DFT results

| Formula | Symmetry | System | Method | Remark | Result |
|---|---|---|---|---|---|
| monoclinic RhSi | P21/c | (001) face, film 10.2 angstroms in thickness | PBE | - | mean distance to the nearest neighbour 2.421 Å; distance between the film's outermost nuclei 8.185 Å; shortest distance between two atoms 2.391 Å |
| half-Heusler TiNiSn | F-43m | neutral Sn-on-Ti antisite, 24-atom cell | PBE | - | mean outward shift of the defect site's first shell of neighbours 0.034 Å; largest shift of a host atom 0.057 Å |
| orthorhombic CoNiSi2 | Pmm2 | - | LDA | - | magnetic moment 0.07 μB/atom |
| SiGe | Pmma | - | r2SCAN | - | shear modulus (Hill average) 62.75 GPa; Young's modulus (Hill average) 150.9 GPa |
| CuPt-ordered Ga0.5Al0.5As | - | (11-20) face, film 8.1 angstroms in thickness | HSEsol | - | computed smallest direct gap 2.071 eV |
| Ta2WMoS8 | Pmm2 | neutral S vacancy (next to 1 Mo and 2 Ta), 24-atom cell, from the pure elements | r2SCAN+D3(BJ) | - | formation energy 3.27 eV |
| rhombohedral Bi2MnFeO6 | R3 | - | PBEsol | doubtful | density of states within about 0.4 eV of the Fermi level 0.344 states/eV per atom; spin polarisation near the Fermi level -89.34 % |
| tetragonal ordered In0.8Al0.2As | I-4m2 | (100) face, film 4.3 angstroms in thickness | r2SCAN | - | ionization potential 5.35 eV |